According to r2SCAN, the ScNbNi<sub>2</sub>Sn<sub>2</sub>(01-12) surface [R3m, #160] (spin-unpolarized) has a γ<sub>surf</sub> of 1.8 J m⁻².

At the r2SCAN level, the TaGe(001) surface [Pnma, #62] shows a γ<sub>surf</sub> of 1.1 J m⁻².

According to r2SCAN+rVV10, the (111) surface of AlI3Cl4 [Pmn21] has a γ<sub>surf</sub> of 0.1 J m⁻².

At the r2SCAN+rVV10 level, the Na<sub>2</sub>SiOS<sub>2</sub>(110) surface [Cmc2<sub>1</sub>, #36] shows a γ<sub>surf</sub> of 0.4 J m⁻².

According to r2SCAN+rVV10, the Sr<sub>3</sub>ZnPtO<sub>6</sub>(01-12) surface [R-3c, #167] has a γ<sub>surf</sub> of 1.4 J m⁻².

According to r2SCAN, the La<sub>2</sub>Mn<sub>2</sub>O<sub>3</sub>Se<sub>2</sub>(105) surface [I4/mmm, #139] has a γ<sub>surf</sub> of 0.8 J m⁻².

At the r2SCAN+rVV10 level, the ordered Ga<sub>0.2</sub>Al<sub>0.8</sub>Sb(010) surface [Imm2, #44] shows a γ<sub>surf</sub> of 0.7 J m⁻².

At the r2SCAN+rVV10 level, the Sr<sub>5</sub>Mo<sub>2</sub>N<sub>7</sub>(10-1) surface [P-1, #2] shows a γ<sub>surf</sub> of 1.1 J m⁻².